DFT results

DFT-r2SCAN gives ZnPd$_5$As (space group P4/mmm) (at the lattice parameters of MgPd$_5$As) a density of states within about 0.2 eV of the Fermi level of 0.374 states/eV per atom.
DFT-HSE06 gives La$_2$Zn$_2$AsSbO$_2$ (space group P4mm) ((001) in-plane biaxial strain of +2.4%) a lattice constant a of 4.261 Å, a lattice constant c of 9.178 Å, a density of 6.351 g/cm³, a mean distance to the nearest neighbour of 2.523 Å, a shortest distance from Sb to its first shell of neighbours of 2.728 Å and a longest distance from Sb to its first shell of neighbours of 2.728 Å.
PET-MAD-S 1.6 (machine-learned potential) gives Mg$_4$AuCu$_3$ (space group P4/mmm) a shear modulus (Hill average) of 30.59 GPa, a Young's modulus (Hill average) of 80.90 GPa, an elastic constant C11 of 141.3 GPa, an elastic constant C12 of 15.89 GPa, an elastic constant C13 of 69.61 GPa and an elastic constant C33 of 89.76 GPa.
DFT-r2SCAN gives GaBr$_2$I (space group P6$_3$/mmc) a hole mass (harmonic mean over directions) of 1.092 m_e.